Calculated properties

| Compound | Space group | Functional | Formation energy per atom [eV/atom] |
|---|---|---|---|
| Cu4Ag3LiBa4As8 | I-42m | SevenNet-0 (machine-learned potential) | -0.59 |